Calculated properties

H_O in low-density a-InGaZnO$_4$ (5.53 g/cm³) was studied in r²SCAN (remark: a learned potential made the glass; not checked against measurements), where its standard deviation over sites of the reaction energy per H of filling the vacancy from H2 gas (charge 0 when empty and +1 when filled, Fermi level at the conduction band minimum) equals 0.38 eV and its standard deviation over sites of the reaction energy per H of filling the vacancy from H2 gas (charge +2 when empty and +1 when filled, Fermi level at the conduction band minimum) equals 0.42 eV.

The reaction C2H5O* + H2O → EtOH + OH* at a full inhibitor layer of ethanol (bound by EtOH + OH* → C2H5O* + H2O; 3.4 per nm²) on a-SiO$_2$ with a surface OH coverage of 4.1 per nm² (supercell area 1.45 nm², p$_{gas}$ = 10 Pa) was studied in transition-state theory on rev-vdW-DF2//r2SCAN+rVV10 (remark: r2SCAN+rVV10 missed its lab check on layers' densities and losses; a lower path may exist; one patch of a glass that a learned potential made; the slab has a lower form), where its log10 of the net rate per site in s⁻¹, ignoring competing reactions (150 °C) equals -10.6, its log10 of the net rate per site in s⁻¹, ignoring competing reactions (250 °C) equals -8.4, its log10 of the net rate per site in s⁻¹, ignoring competing reactions (350 °C) equals -6.9 and its log10 of the net rate per site in s⁻¹, ignoring competing reactions (450 °C) equals -5.8.